[HISS+SOC] ordered Hg₀.₆Zn₀.₄S [#160], keeping the Hg₃Zn₂Se₅ lattice: calculated bandgap = 1.14 eV
[rVV10] Pb3Te4 [R-3m]: calculated bandgap = 0.00 eV
[vdW-DF-cx] ZnPbBi₂ [#122]: calculated bandgap = 0.00 eV
[HSE06] MoPt₂Au₂ [#164]: calculated bandgap = 0.00 eV
[HSE06] B₆P₂AsSb₃ [#156], ε_biax = -2.4% in the (10-10) plane, all other strains zero: calculated bandgap = 0.29 eV
[TASK] TlSbF₄ [#5], biaxially strained by +1% in the (001) plane: calculated bandgap = 5.97 eV
[r²SCAN] LaAuSO2 [P21], -3.6% biaxial strain in the (001) plane, other dimensions held: calculated bandgap = 1.43 eV
[HSE06] Fr₂Na₃Br₅ [#12]: calculated bandgap = 4.89 eV
[PBEsol0] LaInO₃ [#194], pressure: 8 GPa: calculated bandgap = 4.42 eV
[HSE06] ZrTaRh₂ [#123]: calculated bandgap = 0.00 eV
[TM] TiPt2 [Immm]: calculated bandgap = 0.00 eV
[LDA] Ga₄NAs₂Sb [#121]: calculated bandgap = 0.34 eV